Simulation summary

VSi (P2$_{1}$3)
functional: DFT (r2SCAN)
electron-phonon coupling constant λ: 0.360
electrons' mean free path at 300 K: 5.248 nm

Sc$_{4}$SiSeS$_{2}$ (P2/m)
functional: DFT (r2SCAN)
electron-phonon coupling constant λ: 0.301
electrons' mean free path at 300 K: 7.833 nm

TaNb$_{2}$C$_{2}$ (Immm)
functional: DFT (r2SCAN)
electron-phonon coupling constant λ: 0.337
electrons' mean free path at 300 K: 8.270 nm

Ga2AlN2P (P3m1), +1% biaxial strain in the (11-20) plane
functional: DFT (r2SCAN)
remark: doubtful
electron-phonon coupling constant λ: 0.163
electrons' mean free path at 300 K: 41.10 nm

RuAl (P4/mmm)
functional: DFT (PBEsol)
electron-phonon coupling constant λ: 0.358
electrons' mean free path at 300 K: 9.000 nm

Au (Fm$\bar{3}$m), uniaxial [110] strain of +3%, laterally clamped
functional: DFT (r2SCAN)
electron-phonon coupling constant λ: 0.260
electrons' mean free path at 300 K: 24.59 nm
expt.: unstrained Au (Fm-3m): electron–phonon coupling constant = 0.13 (femtosecond pump-probe reflectivity)

Ca2AgCd (Fm-3m), on the lattice of Ca2AgIn
functional: DFT (PBEsol)
electron-phonon coupling constant λ: 0.352
electrons' mean free path at 300 K: 8.603 nm

PtRuAl2 (Fm-3m)
functional: DFT (PBEsol)
electron-phonon coupling constant λ: 0.131
electrons' mean free path at 300 K: 55.68 nm

TiMo2Ru (Immm), on the lattice of TiV2Ru
functional: DFT (PBEsol)
electron-phonon coupling constant λ: 0.441
electrons' mean free path at 300 K: 9.719 nm

orthorhombic MoNb3CN2 (Immm)
functional: DFT (r2SCAN)
electron-phonon coupling constant λ: 1.140
electrons' mean free path at 300 K: 3.084 nm

ZrTiMoCu (F$\bar{4}$3m)
functional: DFT (r2SCAN)
electron-phonon coupling constant λ: 0.389
electrons' mean free path at 300 K: 4.951 nm

La$_{2}$GeSi (Pmc2$_{1}$)
functional: DFT (r2SCAN)
electron-phonon coupling constant λ: 0.534
electrons' mean free path at 300 K: 2.949 nm

Nb2H (C222)
functional: DFT (r2SCAN)
electron-phonon coupling constant λ: 0.539
electrons' mean free path at 300 K: 7.346 nm

VTaP2 (Pmc21)
functional: DFT (r2SCAN)
electron-phonon coupling constant λ: 0.328
electrons' mean free path at 300 K: 4.515 nm

TiAgCu$_{4}$ (F$\bar{4}$3m)
functional: DFT (r2SCAN)
electron-phonon coupling constant λ: 0.699
electrons' mean free path at 300 K: 2.220 nm

Zr$_{6}$C$_{5}$ (C2/m)
functional: DFT (r2SCAN)
electron-phonon coupling constant λ: 0.273
electrons' mean free path at 300 K: 11.10 nm